crystal  case  theory  least positive Hirshfeld charge on one Mg atom [e]  most positive Hirshfeld charge on one Mg atom [e]  least positive Hirshfeld charge on one F atom [e]  most positive Hirshfeld charge on one F atom [e]  lowest Hirshfeld spin population on one Mg atom  highest Hirshfeld spin population on one Mg atom
gaseous [(MgF2)2]⁻  doublet, rearranged, anion of: magnesium difluoride dimer  ωB97X-D3(BJ)  0.09  0.50  -0.48  -0.37  0.02  0.93